Simulation summary

Compound  Symmetry  Case  Functional  Remark  Result
As2Se3 (amorphous)  -  one H2 molecule, site of lowest insertion energy in one supercell, nearest atom of the unperturbed glass 3 Å from its center, tightest contact H–Se 3.00 Å  PBE0-D3(BJ) on r2SCAN+rVV10 geometries  not checked against measurements; a learned potential made the glass  solution energy E_sol (gas-phase reference, negative = bound) -0.12 eV
initially bare Mo(100), then modified (added N: 1.3 per nm²)  -  recoil ejection of MoN from the surface, kick along the outward normal to the group MoN as a whole with ligands that it shared with its neighbours, which has 9 Mo-Mo and 4 N-Mo bonds to the surface and whose Mo lies 0.60 Å below the highest atom, 0.79 nm² cell at 0 K  PBEsol on r2SCAN geometries  the same calculation in r2SCAN missed its lab check on differences between elements' cohesive energies  single-point removal energy of neutral MoN with no geometry optimization 12.66 eV
adsorbate-free (111) surface of CoSi2 with Si/Co/Si as its top three atomic layers  -  Ti atom (bonded to 4 Br, and to Co and 3 Si of the surface) of intact adsorbed TiBr4, at a coverage of 0.91/nm²  r2SCAN+rVV10  partly dissociated, with a bond stretched by over 18%; at best metastable, as a reacted form is lower  min. Ti-Br bond distance 2.36 Å; largest bond length d(Ti–Br) 2.89 Å; Ti–Co(surf) bond length 2.38 Å; distance from Ti to the nearest surface Si atom 2.87 Å; maximum bond length r_max(Ti–Si_surf) 3.04 Å; height z (z = 0 at the top heavy atom of the adsorbate-free surface) 1.9 Å
theta-Al2O3  C2/m  N on O's site next to a vacancy of O, charge 0, spin 1/2, on the O site with 3 Al at a mean 1.83 Å and the O site with 4 Al at a mean 1.93 Å, about Cs symmetry, nucleus: O with 3 Al at 1.75 to 1.88 Å, 1.75 Å from the atom with the most spin, mean of 2 alike  HSE06  this charge is never the stable one  p-orbital spin population in the atom's PAW sphere 0.028 electrons